Calculated properties

compound & symmetry & case & functional & cell volume per atom [Å3/atom] \\
\hline
TlNaS$_5$ & #8 & - & DFT (r2SCAN) & 25.3 \\
Ni$_5$Nb & #216 & at 6 GPa & DFT (LDA) & 10.9 \\